DFT results

According to DFT-PBEsol, Zr4O in R-3 has a density of states within about 0.4 eV of the Fermi level of 0.698 states/eV per atom.